[r2SCAN] NbPdPt2 [Pmmn]: average Nb Bader charge = 1.67 e, average Pd Bader charge = -0.28 e, average Pt Bader charge = -0.69 e
[r2SCAN] SrPdGaGe2 [I-4m2]: number of electrons in occupied 4d states per Pd atom = 9.4, Pd 4d-band center vs. E_F (occupied states) = -3.31 eV, number of electrons in occupied 4s states per Ga atom = 1.1, Ga 4s-band center vs. E_F (occupied states) = -7.07 eV, number of electrons in occupied 4p states per Ga atom = 2.2, Ga 4p-band center vs. E_F (occupied states) = -4.40 eV
[r2SCAN] Sr2ZnTe2F2 [P-4m2]: E_f = -2.5 eV atom⁻¹
[r2SCAN+rVV10] CuGaTeSe [I2_12_12_1]: a-axis electron effective mass = 0.087 m₀, electron effective mass along c = 0.088 m₀, effective electron mass in the b direction = 0.098 m₀
[r2SCAN+U] Fe3OF5 [P1]: electron effective mass m_e* (16° off the b-axis) = 40 m₀
[r2SCAN] Ba2Ir3Al9 [Cmcm]: barium electric field gradient (V_zz) = 14.1 ×10²¹ V/m², η of the EFG at Ba = 0.26, absolute value of eQV_zz/h at the barium nucleus = 80.3 MHz, position of the highest-frequency peak in the barium NQR spectrum = 40.6 MHz
[r2SCAN+U] Mn4CrO8 [C2/m]: bulk modulus K = 102 GPa
[r2SCAN] PdPtZn [Cmmm]: mean Bader basin volume V_Bader of Pd = 15.2 Å^3, mean Bader basin volume V_Bader of Pt = 17.7 Å^3, mean Bader basin volume V_Bader of Zn = 10.2 Å^3
[r2SCAN] ScPtP [P-6m2]: nearest-neighbour bond length d(Pt–P) = 2.32 angstrom, nearest-neighbour bond length d(Sc–Pt) = 2.95 angstrom
[r2SCAN] Li2US3 [C2/m]: modulus of elasticity in shear = 23.7 GPa, Young's modulus = 60.0 GPa, Poisson ratio = 0.26, crystal density = 4.79 g/cm3, bulk modulus B = 41.9 GPa, universal anisotropy factor A_U = 0.37
[r2SCAN] Ba2Sr6Mg [Immm]: nearest-neighbour bond length d(Sr–Mg) = 3.76 angstrom, nearest-neighbour Ba–Ba distance = 4.35 angstrom
[r2SCAN] KNa2SnF8 [P2/m]: nearest-neighbour F–F distance = 1.96 angstrom, nearest-neighbour bond length d(Sn–F) = 1.97 angstrom, nearest-neighbour bond length d(Na–F) = 2.24 angstrom, nearest-neighbour bond length d(K–F) = 2.68 angstrom